Simulation summary

rhombohedral PbHgF4 (R-3m, No. 166), temperature: 300 by PET-OMAD, anharmonic (SCPH) (on a structure that the potential relaxed and DFT didn't) -> lowest static mode wavenumber in the superlattice at 300 K from SCPH using a machine-learned force field -17 cm-1, static frequency of the softest cell-doubling mode at 300 K (SCPH, machine-learned potential) -17 cm-1, static frequency of the lowest Γ-point optical phonon, if polar, at 300 K from SCPH with a machine-learned potential 47 cm-1, σ^A(300 K) from SCPH using an ML potential 0.49